compound; symmetry; system; method; remark; result
added fluorine atom in amorphous WSi2; -; one simulated sample, most stable site, local environment of Si at 1.65, 2.71 and 2.72 Å, neglecting zero-point motion; RPBE on rescaled r2SCAN geometries; "not checked against measurements; a most stable site has a host atom moved to another place, and a lower one may have been missed; a learned potential made the glass"; solution energy Es per dissolved atom at the energetically preferred site, from F2 gas -2.86 eV
bixbyite diindium trioxide; No. 206; Au_In, at the In site with 6 O neighbors (average distance 2.18 Å), spin moment 1 μB in the +1 charge state and 0 μB in the 0 charge state, with the 0 charge state in a metastable structure; HISS; "one charge is never the lowest (negative U); such values missed their lab check"; "Eem for electron capture at q = +1 (vertical, if radiative) 0.29 eV; Franck-Condon photoionization energy for electron release from charge 0 2.91 eV"